DFT results

Calculations on polar orthorhombic (Pca21) ZrO2 with Ga on 6.25% of the cation sites and Ta on 6.25% of the cation sites (stress-free, one quasi-random Zr28Ga2Ta2O64 cell, single domain, axis 1 the long one and 3 along the polarization as counted from fluorite) with r2SCAN (remark: not checked against measurements) yield an e33 of -1.81 C/m2, an e31 of -2.88 C/m2, an e32 of -2.27 C/m2, an e15 of -0.45 C/m2 and an e24 of 0.88 C/m2.